DFT results

When perovskite (SrTiO<sub>3</sub>)_4 containing 1 substitutional Zr at Ti positions ((001) film clamped to the lattice of SrRuO3, space group P4) is calculated with r2SCAN+rVV10 (remark: not checked against measurements; functionals give different space groups; for one orientation of the dopants), the average distance from Sr to its bonded neighbors is 2.731 angstrom, the shortest Sr–ligand distance is 2.562 angstrom, the ECoN(Sr) is 10.7, the max. Sr displacement from ideal site is 0.12 angstrom, the average distance from Zr to its bonded neighbors is 2.068 angstrom and the shortest Zr–ligand distance is 2.063 angstrom.